We ran HSE06 on a (110) thin film of ZrAuZn$_2$ (roughly 9 Å in thickness, outermost Zn sites occupied by Ag) and found that its electronic density of states near the Fermi level (within about 0.2 eV) is 0.465 states/eV per atom. We ran r2SCAN on the (110) surface of uranium monoarsenide (UAs) (No. 221) (slab thickness = 7.3 Å) and found that its electronic density of states near the Fermi level (within about 0.2 eV) is 0.845 states/eV per atom, its spin polarization ratio near the Fermi energy is 83.97 % and its maximum site-projected spin moment is 2.876 Bohr magnetons. When Zn at the Al position in Mo$_3$Co$_3$Al$_2$ (No. 155) (1-in-8 replacement) is calculated with r2SCAN+SOC (remark: doubtful: it includes the strain energy of another functional's geometry), the substitutional energy is 0.78 eV. We ran r2SCAN on the (10-10) surface of YPdZn (No. 189) (slab thickness = 18.7 Å) and found that its surface energy γ is 1.42 J m-2.